DFT results

When one He atom in silicon-rich hydrogenated amorphous silicon nitride (SiN:H) with 13% H (modelled as Si52N56H16) (at one cell's lowest site, centred 2.15 Å from the nearest atom of the undisturbed glass, closest contact He to H 2.19 Å, at rest) is calculated with r²SCAN+rVV10 (remark: the glass is a bond-switching model), the Bader charge of He is -0.02 e, the largest displacement of an atom of the glass is 0.05 Å and the strain energy of the glass is 0.00 eV.
We ran DFT (r2SCAN) on one helium atom introduced into the amorphous Ta36Si14N50 structure (in one cell, at the highest saddle of the easiest endless path, with nearby atoms Ta 1.88, N 1.96, N 1.97, N 1.99, N 2.16, Ta 2.29, Ta 2.41 Å away) (remark: a learned potential made the glass) and found that its Bader charge of He is -0.07 e, its rough partial volume of He is 0.0 Å³ and its largest displacement of a host atom (one of N) is 0.46 Å.
When one helium atom introduced into the amorphous WSi2 structure (in one cell, at the highest saddle of the easiest endless path, with nearby atoms W 1.81, Si 2.23, W 2.38 Å away) is calculated with DFT (r2SCAN) (remark: a learned potential made the glass), the Bader charge of He is -0.13 e, the rough partial volume of He is 7.0 Å³ and the largest displacement of a host atom (one of W) is 0.31 Å.
We ran r²SCAN+rVV10 on one He atom in Sc2O3 with an amorphous structure (at one cell's bottleneck, in a ring of 5 Sc and 5 O atoms, centred 1.62 Å from the nearest atom of the undisturbed glass, closest contact He to O 2.03 Å, at the transition state) (remark: a learned potential made the glass; bonds of the glass change) and found that its Bader charge of He is -0.05 e, its largest displacement of an atom of the glass is 0.53 Å and its strain energy of the glass is 0.66 eV.
We ran r²SCAN+rVV10 on one He atom in Hf2Si2O5N2 with an amorphous structure (at one cell's bottleneck, in a ring of 2 Hf, 6 Si, 1 N and 7 O atoms, centred 1.97 Å from the nearest atom of the undisturbed glass, closest contact He to O 2.19 Å, at the transition state) (remark: a learned potential made the glass) and found that its Bader charge of He is -0.03 e, its largest displacement of an atom of the glass is 0.25 Å and its strain energy of the glass is 0.14 eV.
We ran DFT (r2SCAN) on a He(i) center in IrSi [Pnma] (energetically preferred site, He with 4 Si and 5 Ir neighbors) and found that its Bader charge of He is -0.14 e and its Bader volume of He is 3.7 Å³.
We ran DFT (r2SCAN) on He(i) diffusion in IrAl [Pm-3m] (highest saddle point along the three-dimensional migration path, He adjacent to 2 Al and 2 Ir) (remark: the real crystal is probably full of vacancies, unlike this ideal one) and found that its Bader charge of He is -0.20 e and its Bader volume of He is 3.6 Å³.